Simulation summary

r²SCAN predicts that an O atom (bonded to 2 Ga and 1 Zn; 2.52 Å from the defect) at an O vacancy holding two H (charge +2; as one H on metal and a hydroxyl; the missing O was bonded to 2 Ga and 1 Zn; nearest metals Ga at 1.9 Å, Ga at 1.9 Å, Ga at 2.9 Å, Zn at 3.0 Å and Zn at 3.3 Å) in amorphous Ga-Zn oxide (Ga:Zn = 1:2) (remark: such values missed their lab check; a learned potential made the glass; the sign means little, as η is near 1) has a ¹⁷O quadrupolar coupling constant C_Q of 5.39 MHz and an asymmetry parameter η of the electric field gradient tensor of 0.91.
harmonic transition-state theory on RPBE//rev-vdW-DF2 predicts that RuCl2(CO)3* → RuCl2(CO)2* + CO* on Ru(0001) precovered with 15.7 Zn atoms/nm² (1.02 nm² cell) (remark: may be too fast, as any rise to the separated fragments isn't counted) has a log₁₀ of the surface reaction probability per collision from the gas phase at 300 °C of -11.0.